Computed values

4H-SiC, silicon antisite on the carbon site complexed with the carbon self-interstitial, 4H polytype, charge +1, spin 1/2, on the quasi-cubic site of C, about Cs symmetry, nucleus: Si with 4 C at 1.85 to 1.88 Å, 2.76 Å from the atom with the most spin, mean of 2 alike by HSE06 (remark: this charge is never the stable one; the isotropic part lacks core polarization) → Si-29 contact hyperfine constant -89.7 MHz, anisotropic HF interaction constant b for ²⁹Si (defined by A∥ = a + 2b) -8.57 MHz